Simulation summary

According to PBEsol, Mg6O5S [P2/m, #10] (-2.25% uniaxial strain along [010]) has a computed band gap of 1.69 eV.
According to PBE, Sc5AlIn2N8 [P2, #3] has a computed band gap of 1.31 eV.